* tetragonal MgAu4Sb2 [P4_2/mnm]: MACE-MPA-0 (machine-learned potential) (remark: without LO-TO splitting) ω_max(Γ) 299 1/cm
* wurtz-stannite AgCd2GaS4, -4.5% biaxial strain in the (001) plane: GLLB-SC calculated E_g^dir 2.134 eV; vs measured: unstrained AgCd2GaS4 (orthorhombic, Pmn21): optical gap = 2.15 eV (300 K)
* URh2Ge2 [I4/mmm], +2.4% uniaxial strain along [100], other dimensions held: HSE net spin moment 0.0 Bohr magnetons per atom
* orthorhombic TaMoAsP [Imm2], -0.75% uniaxial strain along [100]: PET-OMat-S (machine-learned potential) energy relative to the unstrained structure 0.438 meV atom⁻¹, longitudinal stress in uniaxial tension (+) or compression (−) -1.218 GPa
* monoclinic BaNa2GeSSe3 [Cm], +2% biaxial strain in the (001) plane, other dimensions held: GLLB-SC electron effective mass 0.56 m0
* PbSi8C [R3m]: vdW-DF3-opt2 (remark: doubtful) density of states N(E) averaged over approximately E_F ± 0.2 eV 0.154 states/eV per atom
* monoclinic TaCoSe2 [P2_1/c], at 6 GPa: r2SCAN+D3(BJ) density of states N(E) averaged over approximately E_F ± 0.4 eV 0.609 states/eV per atom
* tetragonal HfTiMoPd [P4mm]: GGA-PBEsol (remark: without LO-TO splitting) ω_max(Γ) 280 1/cm
* monoclinic In2Al2BP5 [Cm], +2.4% biaxial strain in the (010) plane: r²SCAN calculated energy gap 1.0 eV
* monoclinic BaSrAl2F10 [C2]: LDA electron effective mass 0.54 m0
* tetragonal Sc3PtAu2 [P4/mmm]: r²SCAN (remark: doubtful) density of states N(E) averaged over approximately E_F ± 0.2 eV 0.651 states/eV per atom
* monoclinic barium bismuth oxide [C2/m]: r²SCAN min. Bi–1NN distance 2.132 Å, distance from Bi to its farthest first-shell neighbor 2.305 Å